Calculated properties

r2SCAN+rVV10 run on initially bare NiO(100) after substitution of 0.7 O per nm², each by 2 Cl, 1.38 nm² surface cell finished: highest occupied level of the slab (relative to vacuum) = -5.34 eV, lowest unoccupied level of the slab (relative to vacuum) = -3.87 eV
optB88-vdW//r2SCAN+rVV10 run on bare (110) face of molybdenum, reaction Ru(EtCp)2 → Ru(EtCp)* + EtCp* (Ru(EtCp)2 = bis(ethylcyclopentadienyl)ruthenium), 1.12 nm² supercell (remark: r2SCAN+rVV10 missed its lab check on barriers; a higher saddle may lie on the way; crowded by its periodic images) finished: transition-state energy (relative to the separated reactants) = -2.18 eV